{"formula": "Ga on free-standing graphene with a quadruple vacancy formed by removing one C and its three nearest neighbours", "xc": "r²SCAN+rVV10", "remark": "this method missed its lab check", "E_sheet + E_free atom − E_sheet+atom at the most stable site [eV]": 2.54, "transition-state energy for penetration relative to the free atom [eV]": -0.77, "energy at the most stable site relative to bulk Ga [eV]": 0.49, "transition-state energy of through-layer migration, bulk gallium as reference [eV]": 2.26, "relative energy of the deepest site (zero: adatom on pristine sheet) [eV]": -1.56, "transition-state energy for passing through the sheet, relative to an adatom on the pristine sheet [eV]": 0.21}